| Crystal | Space group | Case | Method | Remark | Result |
|---|---|---|---|---|---|
| copper | Fm-3m, No. 225 | pair of substitutional Mg and Cl atoms on the Cu sublattice, 108 atoms in the defect-free supercell | RPBE on rescaled r2SCAN geometries | the same calculation in r2SCAN missed its lab check on indium's pairs in Cu and Ag | maximum binding energy among the configurations examined (attraction positive) 0.223 eV |
| single Cs atom on freestanding pristine monolayer MoSe2 in the 1H phase | - | - | HSE06+rVV10 on r2SCAN+rVV10 geometries | the same calculation in r2SCAN+rVV10 missed its lab check | depth of the deepest binding site below the free-atom energy (positive if bound) 1.82 eV; E_TS − E_free atom for penetration through the sheet 8.14 eV |
| one Ti atom on free-standing monolayer 1H-WS2 with a vacancy of one W and three of its S neighbours (cut from the upper face) | - | - | HSE06+rVV10 on r2SCAN+rVV10 geometries | the same calculation in r2SCAN+rVV10 missed its lab check | depth of the deepest binding site below the free-atom energy (positive if bound) 6.95 eV; E_TS − E_free atom for penetration through the sheet -6.79 eV; energy relative to an adatom on the pristine sheet at its deepest site -5.30 eV; energy at the top of the pass-through path measured from the adatom state on the pristine monolayer -5.14 eV |
| one Cu atom adsorbed on 2% biaxially tensile-strained free-standing pristine monolayer h-BN | - | - | r2SCAN+rVV10 | this method missed its lab check | depth of the deepest binding site below the free-atom energy (positive if bound) 0.62 eV; E_TS − E_free atom for penetration through the sheet 5.52 eV; energy at the most stable site relative to bulk Cu 3.51 eV; formation energy of the pass-through transition state, referenced to bulk Cu 9.65 eV |
| one Na atom on a perfect, vacancy-free 1T-TiS2 ML sheet (freestanding) | - | - | RPBE on r2SCAN+rVV10 geometries | the same calculation in r2SCAN+rVV10 missed its lab check | depth of the deepest binding site below the free-atom energy (positive if bound) 2.59 eV; E_TS − E_free atom for penetration through the sheet 1.56 eV |
| one Na atom on free-standing monolayer 1H-MoSe2 with two Se vacancies, one in each face and as close as they can be | - | - | r2SCAN+rVV10 | this method missed its lab check | depth of the deepest binding site below the free-atom energy (positive if bound) 2.25 eV; E_TS − E_free atom for penetration through the sheet 2.08 eV; energy at the most stable site relative to bulk Na -1.12 eV; formation energy of the pass-through transition state, referenced to bulk Na 3.21 eV; energy relative to an adatom on the pristine sheet at its deepest site -1.06 eV; energy at the top of the pass-through path measured from the adatom state on the pristine monolayer 3.26 eV |
| iridium | Fm-3m, No. 225 | O_Ir–O_Ir pair (both O atoms off-center), 108-site supercell, 3.05 Å apart, on lattice sites 3.85 Å apart, sharing no host neighbours, each O beside 3 Ir | RPBE on rescaled r2SCAN geometries | the same calculation in r2SCAN missed its lab check on indium's pairs in Cu and Ag; may include binding to the vacancy beside O; the interaction reaches far, so further shells and periodic images may matter | binding energy E_b (positive values indicate an attractive interaction) 0.303 eV |
| single Mg atom on freestanding pristine monolayer MoSe2 in the 1H phase | - | - | RPBE on r2SCAN+rVV10 geometries | the same calculation in r2SCAN+rVV10 missed its lab check | depth of the deepest binding site below the free-atom energy (positive if bound) 0.01 eV |